## Na$_{2}$Pt$_{2}$P$_{2}$SO$_{7}$ [Cm, monoclinic]
r2SCAN results
S–neighbour distance averaged over the 2 closest atoms: 2.142 Å
O–neighbour distance averaged over the 2 closest atoms: 1.815 Å

## ordered Ga$_{2}$Te$_{2.5}$S$_{0.5}$ [Cm, monoclinic]
r2SCAN results
S–neighbour distance averaged over the 2 closest atoms: 2.339 Å
Te–neighbour distance averaged over the 2 closest atoms: 2.624 Å

## Ag$_{4}$S$_{3}$O$_{3}$ [P1, triclinic]
r2SCAN results
S–neighbour distance averaged over the 2 closest atoms: 2.360 Å